Formula; Symmetry; Theory; Result
Gd2Sc2BI5; C2/m; r2SCAN+rVV10; "electrons per atom (filled shells, B 2p) 2.7; band centre from the valence band top (filled shells, B 2p) -1.43 eV; electrons per atom (filled shells, I 5p) 5.3; band centre from the valence band top (filled shells, I 5p) -4.39 eV"
Rb2BaPuF8; I-4m2; r2SCAN; "sizes of spin moments (with spin-orbit coupling, Pu) 3.45 μB; net spin moment (with spin-orbit coupling) 3.85 μB per formula unit"